a free-standing (101) film of 3 cation layers cut from tetragonal (P42/nmc) ZrO2, indexed on a 3.6 × 3.6 × 5.2 Å cell, with 4 H2O taken up on each face per 45 Å² cell; r2SCAN+rVV10 (remark: not checked against measurements); effective co-ordination number of cation layer 1, counting inwards from each face and averaging the two 6.0; effective co-ordination number of cation layer 2, counting inwards from each face and averaging the two 6.4
t-Hf$_{0.5}$Zr$_{0.5}$O$_2$ (112) slab in vacuum (P42/nmc, 12 cation layers), Miller indices referred to a 3.6 × 3.6 × 5.2 Å cell, alternating Hf and Zr planes, clean surface; r2SCAN+rVV10 (remark: not checked against measurements; it may have no barrier to the lower form; only metastable); effective co-ordination number of cation layer 1, counting inwards from each face and averaging the two 5.2; effective co-ordination number of cation layer 2, counting inwards from each face and averaging the two 5.9; effective co-ordination number of cation layer 3, counting inwards from each face and averaging the two 6.6; effective co-ordination number of cation layer 4, counting inwards from each face and averaging the two 6.4; effective co-ordination number of cation layer 5, counting inwards from each face and averaging the two 6.7; effective co-ordination number of cation layer 6, counting inwards from each face and averaging the two 6.7
vacuum-separated HfO$_2$ (101) slab containing 3 cation layers and constructed from the monoclinic structure (space group P21/c), bare surfaces; r2SCAN+rVV10 (remark: not checked against measurements; the film left that phase as it relaxed, and what it became depends on the search); effective co-ordination number of cation layer 1, counting inwards from each face and averaging the two 4.6; effective co-ordination number of cation layer 2, counting inwards from each face and averaging the two 5.0